{"formula": "La2Mg4PtAg", "sg": "Amm2, no. 38", "case": "(010) slab, outermost layer La2Mg4PtAg, subsurface La2Mg4PtAg", "xc": "r2SCAN", "vacuum work function [eV]": 3.21}
{"formula": "SrSc2S4", "sg": "Pnma, no. 62", "case": "Sc/Sr site exchange, charge: 0", "xc": "r2SCAN", "defect formation energy E_form of a closely spaced antisite pair [eV]": 2.42}